Calculated properties

Within SevenNet-l3i5 (machine-learned potential), AgPb (Pm-3m, #221) is found to have a mixing energy relative to Pb and Ag in the Im-3m structure of 67.46 meV per atom.
A Sn_Bi center in a sheet of BiSbSeTe2 (1-in-4 replacement) was studied in PBE, where its vacuum work function equals 4.89 eV.
Within r²SCAN+rVV10, Bi2V2O7Cl (P1, #1) (well-separated dopants) (remark: doubtful: it includes the strain energy of another functional's geometry) is found to have an energy of the pair relative to the two isolated defects of -0.464 eV.
A neutral S vacancy in Li3PS2Se2 (P-421m) (32-atom cell) was studied in PBE, where its calculated width of the largest electronic gap close to EF equals 1.953 eV and its calculated energy separation between the highest filled and lowest empty states equals 1.953 eV.
Within MACE-MPA-0 (machine-learned potential), Pb4SnSe4Te (R3m, #160) is found to have an incompressibility of 41 GPa.
A Mn_Co center in CoAl6 (I4/mmm, #139) (1-in-5 replacement) was studied in PBEsol, where its N(E) within ~0.4 eV of EF equals 0.468 states/eV per atom.
Within PBEsol, a (11-20)-oriented TaWN2 surface (P3m1, #156) (9.1-Å-thick slab) (remark: doubtful: the reference from which the result counts may be unsound) is found to have a specific surface energy of 1.36 J/m^2.
The (110) surface of BN (F-43m) (3.8 Å film) was studied in r2SCAN, where its calculated energy band gap equals 1.06 eV. Experiment gives bulk BN (cubic, F-43m) a band gap of 6.4 eV.
Ga substituting for Si (site 1 of 2) in Ge3Si3N8 (C2) (1 in 6) was studied in PBEsol, where its cell length a equals 9.408 Å, its unit-cell parameter b equals 6.733 Å, its cell length c equals 6.592 Å, its mean dopant–neighbour distance over the 4 closest atoms equals 1.919 Å and its ΔV/V (per-atom volumes) equals 2.063 %.
Within LDA, the (001) surface of B20 NiSi (P213) (6.8 Å film) is found to have a vacuum work function of 4.75 eV. Experimentally, NiSi (Pnma) has a work function of 4.82 eV.
A neutral Ge vacancy in a sheet of GeSb2Se2Te2 (28-atom cell) was studied in HSE06, where its calculated width of the largest electronic gap close to EF equals 0.918 eV and its calculated energy separation between the highest filled and lowest empty states equals 0.918 eV.
An Al_Si center (site 1 of 3) in SnSiGe2 (Pm, #6) (1-in-6 replacement) was studied in vdW-DF-C09, where its N(E) within ~0.4 eV of EF equals 0.140 states/eV per atom.